Calculated properties

Task: estimate the r²SCAN result for delta-SnAu (P6_3/mmc) (-0.75% strain applied along the [0001] axis).
Answer: lattice parameter a 4.370 angstrom, lattice constant c 5.543 angstrom, volumetric mass density 11.44 g/cm^3, average distance from each atom to its closest neighbor 2.825 angstrom, shortest Au nearest-neighbour distance 2.771 angstrom and distance from gold to the furthest atom in its first coordination sphere 2.878 angstrom
In experiments on unstrained SnAu (NiAs type, P63/mmc), a = 4.31, c = 5.5 Å (composition may deviate from nominal). In experiments on unstrained SnAu (δ, NiAs type, P63/mmc), the density is 11.74 g/cm³.

Task: estimate the r²SCAN result for monoclinic SnSi4Ge4C (Cm).
Answer: lattice parameter a 20.04 angstrom, lattice constant b 3.802 angstrom, lattice constant c 5.423 angstrom, volumetric mass density 4.447 g/cm^3, average distance from each atom to its closest neighbor 2.240 angstrom and angle β between the conventional lattice vectors a and c 105.3 deg

Task: estimate the r²SCAN result for TaMoRu2Ni2Si6 (Cm) (+2% uniaxial strain along [001]).
Answer: lattice parameter a 13.58 angstrom, lattice constant b 3.866 angstrom, lattice constant c 6.925 angstrom, volumetric mass density 7.101 g/cm^3, average distance from each atom to its closest neighbor 2.413 angstrom and shortest Ru nearest-neighbour distance 2.425 angstrom

Q: What does r²SCAN give for trigonal NiCo2Mo3Si3 (P3m1)?
A: The lattice parameter a is 3.795 angstrom, the lattice constant c is 10.20 angstrom, the volumetric mass density is 7.167 g/cm^3, the average distance from each atom to its closest neighbor is 2.341 angstrom, the shortest Si nearest-neighbour distance is 2.258 angstrom and the distance from silicon to the furthest atom in its first coordination sphere is 2.808 angstrom.

Task: estimate the HSE06+D3 result for trigonal TeAsI (P3m1).
Answer: lattice parameter a 4.023 angstrom, lattice constant c 6.796 angstrom, volumetric mass density 5.744 g/cm^3 and average distance from each atom to its closest neighbor 2.857 angstrom

Task: estimate the HSE06 result for zinc-blende cadmium selenide.
Answer: lattice parameter a 6.148 angstrom, volumetric mass density 5.470 g/cm^3, average distance from each atom to its closest neighbor 2.662 angstrom, shortest Se nearest-neighbour distance 2.662 angstrom and distance from selenium to the furthest atom in its first coordination sphere 2.662 angstrom
As measured, it has a = 6.082 Å (zincblende, 300 K) and a density of 5.74 g/cm³ (zincblende, 300 K).

Q: What does r²SCAN give for rhombohedral GaCu2Pd4Y (R-3m)?
A: The lattice parameter a is 4.385 angstrom, the lattice constant c is 22.23 angstrom, the volumetric mass density is 9.575 g/cm^3 and the average distance from each atom to its closest neighbor is 2.576 angstrom.

Task: estimate the r²SCAN result for NbW6Al (P4/mmm) (+2.4% biaxial strain in the (001) plane).
Answer: lattice parameter a 4.594 angstrom, lattice constant c 6.214 angstrom, volumetric mass density 15.48 g/cm^3, average distance from each atom to its closest neighbor 2.771 angstrom, shortest Nb nearest-neighbour distance 2.768 angstrom and distance from niobium to the furthest atom in its first coordination sphere 2.768 angstrom